- orthorhombic PdSe$_2$, neutral $\mathrm{Li_{i}}$ center, 24-atom supercell: optB88-vdW density of states N(E) averaged over approximately E$_F$ ± 0.4 eV 0.590 states/eV per atom
- IrPdGe (space group P4/nmm), $\mathrm{Bi_{Ge}}$ center, sublattice concentration 1/8: PBEsol density of states N(E) averaged over approximately E$_F$ ± 0.4 eV 0.691 states/eV per atom
- InAlAsSb (space group R3m), neutral $\mathrm{In_{Sb}}$ center, 28-atom supercell: PBE density of states N(E) averaged over approximately E$_F$ ± 0.4 eV 0.177 states/eV per atom
- Ba$_2$FeNbO$_6$ (space group P4/mmm), neutral $\mathrm{Cu_{i}}$ center, 30-atom supercell: WC (remark: not the ground state) density of states N(E) averaged over approximately E$_F$ ± 0.4 eV 0.226 states/eV per atom, electron spin polarization in an energy window around E$_F$ -47.93 %, total spin moment m$_s$ of the cell 12.44 Bohr magnetons, largest single-site spin moment (m$_{max}$) 3.590 Bohr magnetons
- Hf$_2$CH (space group R-3m), $\mathrm{N_{C}}$ center, sublattice concentration 1/7: PBEsol density of states N(E) averaged over approximately E$_F$ ± 0.4 eV 0.441 states/eV per atom
- SrAu5 (space group P6/mmm), Cs substituting for Sr, 25% Cs: PBEsol density of states N(E) averaged over approximately E$_F$ ± 0.4 eV 0.345 states/eV per atom
- Ir3Co7 (space group P3m1): optB88-vdW density of states N(E) averaged over approximately E$_F$ ± 0.4 eV 1.165 states/eV per atom, electron spin polarization in an energy window around E$_F$ -18.40 %, largest single-site spin moment (m$_{max}$) 1.594 Bohr magnetons
- TaWS$_3$Te (space group P3m1), $\mathrm{Cl_{S}}$ center (site 3 of 3), Cl doping level: 16.7%: optB88-vdW (remark: doubtful) density of states N(E) averaged over approximately E$_F$ ± 0.4 eV 0.215 states/eV per atom
- TiSnSe$_4$ (space group P2/m), $\mathrm{P_{Se}}$ center (next to 1 Sn and 2 Ti), sublattice concentration 1/16: r2SCAN density of states N(E) averaged over approximately E$_F$ ± 0.4 eV 0.223 states/eV per atom
- Ta$_2$Nb$_2$CN$_3$ (space group P3m1): RPBE density of states N(E) averaged over approximately E$_F$ ± 0.4 eV 0.327 states/eV per atom
- NaCu2 (space group Fd-3m): r2SCAN density of states N(E) averaged over approximately E$_F$ ± 0.4 eV 0.267 states/eV per atom
- Hf$_5$TiC$_6$ (space group C2/m): PBEsol density of states N(E) averaged over approximately E$_F$ ± 0.4 eV 0.152 states/eV per atom
- PtPd$_2$NiSi$_4$ (space group P4mm), (001) biaxial strain, ε$_∥$ = -2.4%: PBE+SOC density of states N(E) averaged over approximately E$_F$ ± 0.4 eV 0.256 states/eV per atom
- ZrTi$_3$N$_4$ (space group Pm-3m), neutral $\mathrm{Zr_{Ti}}$ center, 32-atom supercell: r2SCAN density of states N(E) averaged over approximately E$_F$ ± 0.4 eV 0.397 states/eV per atom
- NbW$_4$ (space group R-3m), $\mathrm{Ta_{Nb}}$ center, Ta doping level: 25%: PBE density of states N(E) averaged over approximately E$_F$ ± 0.4 eV 0.424 states/eV per atom
- WMoN$_2$ (space group Pmm2): r2SCAN density of states N(E) averaged over approximately E$_F$ ± 0.4 eV 0.508 states/eV per atom
- Zr$_2$Pt$_3$S$_3$Se$_7$ (space group P3m1), neutral $\mathrm{Va_{Zr}}$ center (next to 6 Se), 45-atom supercell: LDA density of states N(E) averaged over approximately E$_F$ ± 0.4 eV 0.308 states/eV per atom
- PtAgCuIn (space group Pmmm), $\mathrm{Zn_{Pt}}$ center, Zn doping level: 25%: TPSS (remark: doubtful: the k-mesh, or the interpolation on it, may be too coarse) density of states N(E) averaged over approximately E$_F$ ± 0.4 eV 0.327 states/eV per atom
- Ba$_2$TiNbO$_6$ (space group Cmmm), $\mathrm{P_{O}}$ center (next to 2 Ti), sublattice concentration 1/18: r2SCAN density of states N(E) averaged over approximately E$_F$ ± 0.4 eV 0.186 states/eV per atom
- Ti$_3$CN$_2$ (space group P-3m1): WC density of states N(E) averaged over approximately E$_F$ ± 0.4 eV 0.368 states/eV per atom
- FeGa$_2$Te$_4$ (space group P-42m): PBEsol (remark: not the ground state) density of states N(E) averaged over approximately E$_F$ ± 0.4 eV 0.490 states/eV per atom, electron spin polarization in an energy window around E$_F$ -50.94 %, largest single-site spin moment (m$_{max}$) 2.992 Bohr magnetons
- LaCu2Sn2 (space group P4/nmm), Sb substituting for Sn (5-fold site), 12.5% Sb: PBE density of states N(E) averaged over approximately E$_F$ ± 0.4 eV 0.341 states/eV per atom
- MoCr$_3$B$_4$ (space group Amm2), neutral $\mathrm{Va_{Cr}}$ center (site 2 of 2), 24-atom supercell: LDA density of states N(E) averaged over approximately E$_F$ ± 0.4 eV 0.556 states/eV per atom
- WTiSi$_2$ (space group Imm2), neutral $\mathrm{Va_{W}}$ center, 32-atom supercell: PBEsol density of states N(E) averaged over approximately E$_F$ ± 0.4 eV 0.520 states/eV per atom
- NbSSe (space group P-6m2), neutral S vacancy, 24-atom cell: rev-vdW-DF2 (remark: doubtful) density of states N(E) averaged over approximately E$_F$ ± 0.4 eV 0.588 states/eV per atom
- Ti$_2$NbCN$_2$ (space group Amm2), neutral $\mathrm{N_{C}}$ center (next to 2 Nb and 4 Ti), 24-atom supercell: PBEsol (remark: doubtful: it relaxed to a cell whose proportions differ from the given one's by over 8%) density of states N(E) averaged over approximately E$_F$ ± 0.4 eV 0.390 states/eV per atom
- Ta$_2$S$_5$ (space group C2/m): vdW-DF-cx density of states N(E) averaged over approximately E$_F$ ± 0.4 eV 0.306 states/eV per atom
- Mo$_3$CrN$_4$ (space group P-3m1), neutral $\mathrm{O_{i}}$ center, 32-atom supercell: PBEsol density of states N(E) averaged over approximately E$_F$ ± 0.4 eV 0.448 states/eV per atom, electron spin polarization in an energy window around E$_F$ 2.49 %, total spin moment m$_s$ of the cell 0.274 Bohr magnetons, largest single-site spin moment (m$_{max}$) 1.020 Bohr magnetons
- Cr$_3$Ga (space group Pm-3n), $\mathrm{Ge_{Ga}}$ center, Ge doping level: 12.5%: PBEsol density of states N(E) averaged over approximately E$_F$ ± 0.4 eV 0.667 states/eV per atom
- NbMoS$_2$Se$_2$ (space group P-6m2), $\mathrm{Cr_{Mo}}$ center, sublattice concentration 1/4: rev-vdW-DF2 density of states N(E) averaged over approximately E$_F$ ± 0.4 eV 0.522 states/eV per atom
- ZnAl (space group R-3m), neutral $\mathrm{Al_{Zn}}$ center, 50-atom supercell: PBE (remark: doubtful: the k-mesh, or the interpolation on it, may be too coarse) density of states N(E) averaged over approximately E$_F$ ± 0.4 eV 0.318 states/eV per atom
- Al$_4$HfZrC$_5$ (space group Cm): AM05 density of states N(E) averaged over approximately E$_F$ ± 0.4 eV 0.158 states/eV per atom